Computed values

amorphous 73.4SnO2–22.2Ga2O3–4.4In2O3 (mol%)
functional: r2SCAN+rVV10
remark: a learned potential made the glass
harmonic heat capacity (100 K): 0.165 J/(g K)
harmonic heat capacity (150 K): 0.249 J/(g K)
harmonic heat capacity (200 K): 0.315 J/(g K)
harmonic heat capacity (250 K): 0.365 J/(g K)
harmonic heat capacity (300 K): 0.401 J/(g K)
harmonic heat capacity (400 K): 0.449 J/(g K)

amorphous C72Si20H8 (2.715 g/cm3)
functional: r2SCAN+rVV10
remark: a learned potential made the glass
harmonic heat capacity (500 K): 1.15 J/(g K)
harmonic heat capacity (600 K): 1.28 J/(g K)

amorphous In93Zn7 oxide
functional: r2SCAN+rVV10
remark: a learned potential made the glass
harmonic heat capacity (100 K): 0.168 J/(g K)
harmonic heat capacity (150 K): 0.242 J/(g K)
harmonic heat capacity (200 K): 0.297 J/(g K)
harmonic heat capacity (250 K): 0.337 J/(g K)
harmonic heat capacity (300 K): 0.365 J/(g K)
harmonic heat capacity (400 K): 0.399 J/(g K)

amorphous 59HfO2–31TiO2–10SiO2 (mol%)
functional: r2SCAN+rVV10
remark: a learned potential made the glass
harmonic heat capacity (500 K): 0.423 J/(g K)
harmonic heat capacity (600 K): 0.439 J/(g K)

amorphous 60.8SnO2–17Ga2O3–22.2MgO (mol%)
functional: r2SCAN+rVV10
remark: a learned potential made the glass
harmonic heat capacity (100 K): 0.174 J/(g K)
harmonic heat capacity (150 K): 0.267 J/(g K)
harmonic heat capacity (200 K): 0.341 J/(g K)
harmonic heat capacity (250 K): 0.397 J/(g K)
harmonic heat capacity (300 K): 0.438 J/(g K)
harmonic heat capacity (400 K): 0.491 J/(g K)

amorphous Ge24Sb8Te68
functional: r2SCAN+rVV10
remark: a learned potential made the glass
harmonic heat capacity (500 K): 0.217 J/(g K)
harmonic heat capacity (600 K): 0.217 J/(g K)

amorphous Si0.69Y0.31O1.342N0.335
functional: r2SCAN+rVV10
remark: a learned potential made the glass
harmonic heat capacity (500 K): 0.745 J/(g K)
harmonic heat capacity (600 K): 0.787 J/(g K)

amorphous Si29Ge23S24Se24
functional: r2SCAN+rVV10
remark: a learned potential made the glass
harmonic heat capacity (500 K): 0.460 J/(g K)
harmonic heat capacity (600 K): 0.467 J/(g K)

amorphous 77.3SiO2–15.3Y2O3–7.4Al2O3 (mol%)
functional: r2SCAN+rVV10
remark: a learned potential made the glass
harmonic heat capacity (100 K): 0.238 J/(g K)
harmonic heat capacity (150 K): 0.366 J/(g K)
harmonic heat capacity (200 K): 0.470 J/(g K)
harmonic heat capacity (250 K): 0.554 J/(g K)
harmonic heat capacity (300 K): 0.623 J/(g K)
harmonic heat capacity (400 K): 0.725 J/(g K)

amorphous Si0.86Mg0.14O1.24N0.413
functional: r2SCAN+rVV10
remark: a learned potential made the glass
harmonic heat capacity (100 K): 0.235 J/(g K)
harmonic heat capacity (150 K): 0.392 J/(g K)
harmonic heat capacity (200 K): 0.527 J/(g K)
harmonic heat capacity (250 K): 0.642 J/(g K)
harmonic heat capacity (300 K): 0.738 J/(g K)
harmonic heat capacity (400 K): 0.882 J/(g K)

amorphous Si88Mg12 oxynitride with 59% N
functional: r2SCAN+rVV10
remark: a learned potential made the glass
harmonic heat capacity (100 K): 0.195 J/(g K)
harmonic heat capacity (150 K): 0.351 J/(g K)
harmonic heat capacity (200 K): 0.493 J/(g K)
harmonic heat capacity (250 K): 0.615 J/(g K)
harmonic heat capacity (300 K): 0.717 J/(g K)
harmonic heat capacity (400 K): 0.871 J/(g K)

amorphous Ga19Si11Te51Se19
functional: r2SCAN+rVV10
remark: a learned potential made the glass
harmonic heat capacity (500 K): 0.253 J/(g K)
harmonic heat capacity (600 K): 0.255 J/(g K)

amorphous 64SiO2–23ZnO–13ZrO2 (mol%)
functional: r2SCAN+rVV10
remark: a learned potential made the glass
harmonic heat capacity (500 K): 0.772 J/(g K)
harmonic heat capacity (600 K): 0.815 J/(g K)

amorphous La66Si19Zr15 oxide
functional: r2SCAN+rVV10
remark: a learned potential made the glass
harmonic heat capacity (100 K): 0.182 J/(g K)
harmonic heat capacity (150 K): 0.258 J/(g K)
harmonic heat capacity (200 K): 0.313 J/(g K)
harmonic heat capacity (250 K): 0.351 J/(g K)
harmonic heat capacity (300 K): 0.379 J/(g K)
harmonic heat capacity (400 K): 0.415 J/(g K)

amorphous Zr50Bi30Ti20 oxide
functional: r2SCAN+rVV10
remark: a learned potential made the glass
harmonic heat capacity (500 K): 0.434 J/(g K)
harmonic heat capacity (600 K): 0.447 J/(g K)

amorphous Co64B26Ta10
functional: r²SCAN
remark: a learned potential made the glass
harmonic heat capacity (100 K): 0.181 J/(g K)
harmonic heat capacity (150 K): 0.256 J/(g K)
harmonic heat capacity (200 K): 0.304 J/(g K)
harmonic heat capacity (250 K): 0.335 J/(g K)
harmonic heat capacity (300 K): 0.356 J/(g K)
harmonic heat capacity (400 K): 0.382 J/(g K)

amorphous Co39Fe34B22P5
functional: r²SCAN
remark: a learned potential made the glass
harmonic heat capacity (500 K): 0.508 J/(g K)
harmonic heat capacity (600 K): 0.518 J/(g K)

amorphous Sb43Si19Se28Te10
functional: r2SCAN+rVV10
remark: a learned potential made the glass
harmonic heat capacity (500 K): 0.263 J/(g K)
harmonic heat capacity (600 K): 0.265 J/(g K)

amorphous 90SiO2–10ZrO2 (mol%)
functional: r2SCAN+rVV10
remark: a learned potential made the glass; the cells have voids
harmonic heat capacity (500 K): 0.890 J/(g K)
harmonic heat capacity (600 K): 0.948 J/(g K)

amorphous 33.7SnO2–33.7ZnO–16.3In2O3–16.3GeO2 (mol%)
functional: r2SCAN+rVV10
remark: a learned potential made the glass
harmonic heat capacity (100 K): 0.183 J/(g K)
harmonic heat capacity (150 K): 0.264 J/(g K)
harmonic heat capacity (200 K): 0.327 J/(g K)
harmonic heat capacity (250 K): 0.373 J/(g K)
harmonic heat capacity (300 K): 0.407 J/(g K)
harmonic heat capacity (400 K): 0.451 J/(g K)

amorphous 74ZnO–26MgO (mol%)
functional: r2SCAN+rVV10
remark: a learned potential made the glass
harmonic heat capacity (500 K): 0.643 J/(g K)
harmonic heat capacity (600 K): 0.661 J/(g K)

amorphous Bi2O3
functional: r2SCAN+rVV10
remark: a learned potential made the glass
harmonic heat capacity (100 K): 0.128 J/(g K)
harmonic heat capacity (150 K): 0.167 J/(g K)
harmonic heat capacity (200 K): 0.195 J/(g K)
harmonic heat capacity (250 K): 0.214 J/(g K)
harmonic heat capacity (300 K): 0.227 J/(g K)
harmonic heat capacity (400 K): 0.242 J/(g K)

amorphous Ge39Sb28Se20Te13
functional: r2SCAN+rVV10
remark: a learned potential made the glass
harmonic heat capacity (500 K): 0.259 J/(g K)
harmonic heat capacity (600 K): 0.260 J/(g K)

amorphous Si40N35H25 (2.564 g/cm3)
functional: r2SCAN+rVV10
remark: a learned potential made the glass
harmonic heat capacity (100 K): 0.203 J/(g K)
harmonic heat capacity (150 K): 0.365 J/(g K)
harmonic heat capacity (200 K): 0.517 J/(g K)
harmonic heat capacity (250 K): 0.655 J/(g K)
harmonic heat capacity (300 K): 0.774 J/(g K)
harmonic heat capacity (400 K): 0.958 J/(g K)